First-principles data

According to optB88-vdW, a (110)-oriented slab of Al₂PAs (≈8 Å thick, As → Sb substitution at the outermost As sites) has a computed E_gap of 1.16 eV.
At the HSE06 hybrid DFT level, a (010)-oriented MgZnS₂ surface (#26) (6.8-Å-thick slab) shows a computed E_gap of 4.02 eV.